(0001) slab in vacuum with 6 cation layers cleaved from bulk wurtzite GaN (space group P6_3mc), (2×2) surface cell of 35 Å², F⁻ added to the positive face and H⁺ to the negative face, 1 of each | r²SCAN+rVV10 (remark: not checked against measurements; the relaxation didn't fully converge; without spin, though a triplet is lower in r2SCAN+rVV10; it may have no barrier to the lower form; only metastable) | normalised mid-film polar displacement δ/δ_bulk along the bulk displacement direction 90 % | size of the in-plane polar shift between the cation and anion sublattices in the middle of the film 0.000 angstrom | polar displacement Δz (cation minus anion) in the central layers of the slab, toward the positive surface 0.573 angstrom
a free-standing (101) film of 8 cation layers cut from polar orthorhombic (Pca21) Hf0.5Zr0.5O2, polar axis c, Hf and Zr in alternate planes, with 3 HF taken up on each face per 37 Å² cell | r²SCAN+rVV10 (remark: not checked against measurements; it may have no barrier to the lower form; only metastable) | normalised mid-film polar displacement δ/δ_bulk along the bulk displacement direction 58 % | size of the in-plane polar shift between the cation and anion sublattices in the middle of the film 0.170 angstrom | polar displacement Δz (cation minus anion) in the central layers of the slab, toward the positive surface 0.064 angstrom